According to r2SCAN+rVV10, the reaction O(surface) + F2(g) → 2 F(surface) + 1/2 O2(g) on rearranged fluorinated h-La2O3(0001) (with F) with 0.8 nm⁻² of O each swapped for 2 F (1.20 nm² cell) (remark: not checked against measurements) has an average reaction energy from zero to this coverage of -5.09 eV.
At the r2SCAN+rVV10 level, the reaction F(g) → F(surface) on F-covered W(100) at a coverage of 1.3 F atoms/nm², starting from the clean surface (0.80 nm² cell) (remark: this method missed its lab check; r2SCAN+rVV10's magnetism here may be an artefact) shows an average reaction energy from zero to this coverage of -5.57 eV.